Calculated properties

Compound & System & Method & Remark & Energy relative to the wurtzite phase [meV per formula unit] \\
\hline
Gd-substituted Al0.75Sc0.25N in the rocksalt structure (Gd cation-site fraction 12.5%) & cell and ions relaxed to zero stress, single Al30Sc12Gd6N48 SQS cell & r²SCAN+rVV10 & this method missed its lab check & 212.0 \\
layered hexagonal (held flat) GaN with Sr on 8.33% of the cation sites and Sn on 8.33% of the cation sites & stress-free, one quasi-random Ga40Sr4Sn4N48 cell & r²SCAN & not checked against measurements & 429.1 \\
NaCl-type Al0.67Sc0.33N with beryllium substituting for 2.08% of the cations and oxygen for 2.08% of the anions & cell and ions relaxed to zero stress, single Al31Sc16BeN47O SQS cell & HSE06 on r²SCAN+rVV10 geometries & the same calculation in r2SCAN+rVV10 missed its lab check & 116.8 \\
ZnO:Cd (33.3 cat%), layered hexagonal structure with the layers fixed flat & cell and ions relaxed to zero stress, single Zn32Cd16O48 SQS cell & GGA-PBEsol & not checked against measurements & 99.6 \\
rock salt AlN with Ca on 8.33% of the cation sites and Ge on 8.33% of the cation sites & stress-free, one quasi-random Al40Ca4Ge4N48 cell & r²SCAN+rVV10 & this method missed its lab check & 350.7 \\
AlN in the NaCl (B1) structure containing 12.5% magnesium and 12.5% titanium on the metal sites & cell and ions relaxed to zero stress, single Al36Mg6Ti6N48 SQS cell & r²SCAN & the same calculation in r2SCAN+rVV10 missed its lab check & 176.5 \\
Al0.67Sc0.33N:Y (12.5 cat%), layered hexagonal structure with the layers fixed flat & cell and ions relaxed to zero stress, single Al26Sc16Y6N48 SQS cell & GGA-PBEsol & not checked against measurements & 59.6 \\
GaN in the NaCl (B1) structure containing 8.33% zinc and 8.33% zirconium on the metal sites & cell and ions relaxed to zero stress, single Ga40Zn4Zr4N48 SQS cell & HSE06 on r²SCAN+rVV10 geometries & the same calculation in r2SCAN+rVV10 missed its lab check & 749.3 \\